{"formula": "Ga2InCd3Sb3S3", "sg": "Cm, monoclinic", "xc": "optPBE-vdW", "calculated band gap E_g [eV]": 0.00}